| Formula | System | Method | Remark | Result |
|---|---|---|---|---|
| single-silanol-terminated (101) surface of α-cristobalite SiO₂ with a hydroxyl density of 4.9 nm⁻² | etch step (*O)3SiH + HCl(g) → (*O)2SiHCl + *OH (HCl breaking the Si-O back bond), 1.63 nm² surface cell | r2SCAN+rVV10 | - | length of the new Si-Cl bond in the product 2.06 Å; length of the new O-H bond in the product 0.96 Å |
| decomposition of adsorbed SiHCl₃ to adsorbed SiCl₃ and adsorbed H on silicon-terminated HfSi(210) (indexed with b < c < a) | - | harmonic transition-state theory on rev-vdW-DF2 | this method missed its lab check on barriers; it probably has a faster way to split | log10 of the forward rate constant in s⁻¹ (200 °C) 12.6; log10 of the forward rate constant in s⁻¹ (300 °C) 12.6; log10 of the forward rate constant in s⁻¹ (400 °C) 12.6; log10 of the backward rate constant in s⁻¹ (300 °C, per site at unit coverages) 9.0; log10 of the reaction probability per collision from the gas (300 °C) 0.0 |
| a-Si₃N₄ slab terminated by NH₂ (4.3 nm⁻²) and NH (4.3 nm⁻²) | reaction N-H* + Hf(MeCp)2Me(OMe) → N-Hf(MeCp)2Me* + MeOH (Hf(MeCp)2Me(OMe) = methoxo(methyl)bis(methylcyclopentadienyl)hafnium), 1.16 nm² surface unit cell, gas-phase pressure of 10 Pa | transition-state theory on ωB97M-V//r2SCAN+rVV10 | r2SCAN+rVV10 missed its lab check on sticking probabilities; its edge-sharing tetrahedra may be unusually reactive; one patch of a glass that a learned potential made; the slab has a lower form | Arrhenius activation energy of the reaction from the adsorbed state (250 °C) 0.93 eV; log10 of the rate constant of the reaction from the adsorbed state in s⁻¹ (250 °C) 1.8; log10 of the reverse rate constant in s⁻¹ (250 °C) 9.6; log10 of the reaction probability per collision (250 °C) -7.6 |
| two-atom system of uncharged H and Cd in free space | energetically lowest electronic state obtained | scalar-relativistic r2SCAN | - | highest occupied orbital energy (0.6 Å apart) -3.33 eV; highest occupied orbital energy (0.7 Å apart) -3.41 eV; highest occupied orbital energy (0.8 Å apart) -3.52 eV; highest occupied orbital energy (0.9 Å apart) -3.66 eV; highest occupied orbital energy (1 Å apart) -3.81 eV; highest occupied orbital energy (1.1 Å apart) -3.97 eV |